Rb2PBr5, (100) surface slab, thickness: approx. 12 Å, indexing: ordered cell, substitution: Cl for outermost Br | HSE06 | electron affinity χ: 3.0 eV